Calculated properties

Compound & System & Theory & Remark & Result \\
\hline
amorphous InGaO_x (In/Ga = 1/5) & Ga atom (bonded to 5 O; to 4 O without the defect; 2.29 Å from the defect) at interstitial H (charge -1; as a hydroxyl; nearest metals Ga at 2.3 Å, Ga at 2.7 Å, Ga at 2.7 Å, Ga at 2.7 Å and In at 2.8 Å) & LAK on r²SCAN geometries & such values missed their lab check; a learned potential made the glass; metals trap two of the electrons, and in HSE06 such forms are almost never as stable as charge +1; includes a lasting rearrangement of the glass & ⁷¹Ga quadrupolar coupling constant C_Q 9.4 MHz \\
amorphous multicomponent oxide with In, Ga and Zn cations in a mole ratio of 2:3:1 & Ga atom (bonded to 4 O at 1.83 to 1.91 Å) (the lower in coupling of 2 such), defect-free, quenched sample 5 & HSE06 on r²SCAN geometries & such values missed their lab check; a learned potential made the glass & ⁷¹Ga quadrupolar coupling constant C_Q -17.6 MHz \\
amorphous InGaO_x (In/Ga = 1/2) & Ga atom (bonded to 5 O; 2.35 Å from the defect) at interstitial H (charge +1; as a hydroxyl; nearest metals Ga at 2.3 Å, Ga at 2.4 Å, In at 2.8 Å, Ga at 3.0 Å and Ga at 3.0 Å) & LAK on r²SCAN geometries & such values missed their lab check; a learned potential made the glass & ⁷¹Ga quadrupolar coupling constant C_Q 24.5 MHz \\
amorphous multicomponent oxide with In, Ga and Zn cations in a mole ratio of 1:4:1 & Ga atom (bonded to 4 O; 3.38 Å from the defect) at an O vacancy holding two H (charge 0; as two H on metals; the missing O was bonded to 1 In, 1 Ga and 1 Zn; nearest metals Zn at 2.1 Å, Ga at 2.2 Å, In at 2.6 Å, Ga at 2.8 Å and Zn at 3.1 Å) & LAK on r²SCAN geometries & such values missed their lab check; a learned potential made the glass & ⁷¹Ga quadrupolar coupling constant C_Q -15.7 MHz \\
amorphous multicomponent oxide with In, Ga and Zn cations in a mole ratio of 3:2:1 & Ga atom (neighbours O at 1.88, 1.94, 1.99, 2.14 and 2.19 Å; H at 1.73 Å; nearest metal In at 2.89 Å; 1.73 Å from the defect) at interstitial H (charge -1; as H on metal; nearest metals Ga at 1.7 Å, Ga at 1.9 Å, Ga at 2.8 Å, Ga at 2.9 Å and In at 3.3 Å) & HSE06 on r²SCAN geometries & such values missed their lab check; a learned potential made the glass; usually not the lowest form at this charge & ⁷¹Ga quadrupolar coupling constant C_Q -21.3 MHz; quadrupole asymmetry parameter η 0.41 \\
amorphous multicomponent oxide with In, Ga and Zn cations in a mole ratio of 1:2:1 & Ga atom (bonded to 4 O at 1.81 to 1.91 Å), defect-free, quenched sample 5 & DFT-r2SCAN & such values missed their lab check; a learned potential made the glass & ⁷¹Ga quadrupolar coupling constant C_Q 12.0 MHz; quadrupole asymmetry parameter η 0.30 \\
am-Ga2O3 & Ga atom (bonded to 4 O; 3.90 Å from the defect) at an O vacancy (charge +2; the missing O was bonded to 3 Ga; nearest metals Ga at 1.6 Å, Ga at 2.0 Å, Ga at 2.1 Å, Ga at 3.6 Å and Ga at 3.6 Å) & DFT-r2SCAN & such values missed their lab check; a learned potential made the glass; includes a lasting rearrangement of the glass; the sign means little, as η is near 1 & ⁷¹Ga quadrupolar coupling constant C_Q 9.6 MHz; quadrupole asymmetry parameter η 0.96 \\
amorphous GaZnO_x (Ga/Zn = 5/1) & Ga atom (bonded to 4 O at 1.84 to 1.88 Å), defect-free, quenched sample 5 & HSE06 on r²SCAN geometries & such values missed their lab check; a learned potential made the glass & ⁷¹Ga quadrupolar coupling constant C_Q -11.8 MHz \\